Formula & Symmetry & Theory & Remark & Result \\
\hline
C10H24Cl4CuN4S2 & P-1, No. 2 & r²SCAN+rVV10 & - & second-order elastic constant C24 -25.7 GPa; second-order elastic constant C25 0.9 GPa; second-order elastic constant C26 -3.9 GPa; second-order elastic constant C34 0.0 GPa; second-order elastic constant C35 -1.7 GPa; second-order elastic constant C36 -1.1 GPa \\
Ag1 Al1 S4 Sb1 & Imma, No. 74 & r2SCAN & - & average Bader volume per Ag atom 21.9 Å3; average Bader volume per Al atom 4.8 Å3; average Bader volume per Sb atom 18.1 Å3; average Bader volume per S atom 25.7 Å3 \\
MgHf2Nb & P4/mmm & r2SCAN & - & mean Bader effective charge Q_B of Mg 1.17 e; mean Bader effective charge Q_B of Hf -0.07 e; mean Bader effective charge Q_B of Nb -1.03 e \\
Ca1 Ge2 Mn1 Pt1 & I-4m2, No. 119 & r2SCAN & - & 4p orbital population per Ge atom (occupied states) 3.4; normalized first moment of the occupied Ge 4p projected density of states about E_F -3.40 eV \\
RbLiMgO2 & C2/m & r²SCAN shifted to the HSE06 gap & - & index of refraction for b-polarized light (589 nm) 1.68; n at 589 nm along the indicatrix axis 24° from the crystallographic c axis 1.70; n (λ = 589 nm, E at 51° to a) 1.72 \\
Cr2 I1 O8 Pa1 & Cmmm, No. 65 & r²SCAN shifted to the HSE06 gap & - & direct-transition absorption onset at α = 1 × 10⁴ cm⁻¹ 3.07 eV; computed absorption edge offset above E_g 0.46 eV; direct-transition absorption onset at α = 10 × 10⁴ cm⁻¹ 3.33 eV; coefficient of direct absorption for 589 nm light 0.00 per μm; ideal solar cell efficiency η (thickness L = 0.5 μm, direct absorption) 3.1 % \\
Pt1 Ta3 & Pm-3n, No. 223 & r2SCAN & - & free-carrier plasma frequency 3.15 eV; Fermi-surface rms average of v_F 2.41 ×10⁵ m/s; ρλ 13.5 ×10⁻¹⁶ Ω m² \\
Cd2 O8 Pt3 & R-3m, No. 166 & r²SCAN with spin–orbit coupling & - & r2SCAN band gap with spin-orbit coupling 1.99 eV \\
TlNdMgCl6 & P-31c & r²SCAN+rVV10 & - & m* of holes parallel to the (001) plane 1.1 m0; effective mass of holes in the c direction 0.80 m0 \\
apatite-type Ba10(PO4)6S & - & r2SCAN & - & m* of holes parallel to the (001) plane 15 m0; effective mass of holes in the c direction 28 m0 \\
C15 NpNi2 & - & r2SCAN & - & bulk modulus B_0 131 GPa \\
B4 Mo2 Nb1 W1 & Amm2, No. 38 & r2SCAN & metallic, and in good metals electrons carry most of the heat & B/G ratio 1.55; longitudinal elastic wave velocity (v_l) 7.68 km s⁻¹; shear wave velocity 4.53 km s⁻¹; average elastic wave velocity v_m 5.02 km s⁻¹; Debye temperature 681 K; theoretical minimum κ_L 1.9 W/mK \\
Al1 In2 Sc5 & I4/mmm, No. 139 & r2SCAN & - & formation energy per atom -0.4 eV atom⁻¹ \\
Ga2 S1 Se1 Te1 & Cc, No. 9 & r²SCAN+rVV10 & - & second-order elastic constant C46 -2.5 GPa \\
C12H14CuN4O5 & C2, No. 5 & r²SCAN+rVV10 shifted to the HSE06 gap & - & n at 589 nm along the indicatrix axis 11° from the crystallographic c axis 1.66; index of refraction for b-polarized light (589 nm) 1.76; n (λ = 589 nm, E at 28° to a) 1.92 \\
In4 Ir1 Pd3 & P4/mmm, No. 123 & r2SCAN & - & shear modulus μ 41.6 GPa; elastic modulus (E) 114 GPa; Poisson ratio 0.37; ρ 11.7 g/cm^3; hydrostatic bulk modulus 148 GPa; universal anisotropy 2.1 \\